First-principles data

Compound	Symmetry	System	Theory	Heat of formation [eV per atom]	expt.
rhombohedral ScY3P4	R3m	-	r2SCAN meta-GGA	-1.6	-
orthorhombic RuAgLaO4	Pmc2_1	-	r2SCAN meta-GGA	-1.9	-
tetragonal V2GaO4	I4_1/amd	-	r2SCAN+U	-2.4	-
monoclinic Cu2Te	C2/m	without spin polarization	r2SCAN+rVV10	-0.1	Cu2Te (phase not stated): formation enthalpy = -10 kcal/mol (298 K)
monoclinic Mg3O5Te	P2_1	-	r2SCAN+rVV10	-2.4	-
orthorhombic MnCoO2	Pna2_1	-	r2SCAN+U	-1.6	-
monoclinic GaYSr3N4	P2_1/m	without spin polarization	r2SCAN meta-GGA	-0.9	-
tetragonal Sn2ZnAgTa2TiGe	P4/m	-	r2SCAN meta-GGA	0.0	-
monoclinic IrZrPtS5	P2/m	-	r2SCAN+rVV10	-0.9	-
orthorhombic Hg2PbF6	Immm	-	r2SCAN meta-GGA	-1.9	-
orthorhombic Zn2CuCoMgAs3	Pmm2	-	r2SCAN+rVV10	-0.2	-
hexagonal RhRu3	P6_3/mmc	-	DFT (PBEsol)	0.1	-